Calculated properties

## intermediate in the aqueous oxidation of the Ge-Ge bond of Ge(OGeH3)(GeH3)2-GeH3 (a cluster model of germanium under its native oxide) by HO2⁻, 3 further explicit waters, etchant at 1 mol/L, multistep oxidation; at this point: adduct
ωB97M-V/SMD//B3LYP-D4 results
Ge-Ge Wiberg bond order (bond to the leaving group): 0.95
intrinsic atomic orbital charge on the central Ge: 0.45 e
intrinsic atomic orbital charge on the leaving Ge: 0.26 e

## first intermediate in the aqueous oxidation of the Ge-Ge bond of Ge(OH)2-Ge on an edge of a ten-atom cage cut from germanium and capped with H, as on a (100) face (a cluster model of germanium) by peracetic acid, 3 further explicit waters, etchant at 1 mol/L, multistep oxidation; at this point: adduct
ωB97M-V/SMD//B3LYP-D4 results
Ge-Ge Wiberg bond order (bond to the leaving group): 0.90
intrinsic atomic orbital charge on the central Ge: 0.92 e
intrinsic atomic orbital charge on the leaving Ge: 0.01 e